{"compound": "tetragonal tin antimonide(100) slab", "space_group": "I-4m2", "system": "film thickness 15.1 Å", "method": "DFT-PBE", "average DOS within approximately ±0.2 eV of the Fermi level [states/eV per atom]": 0.513}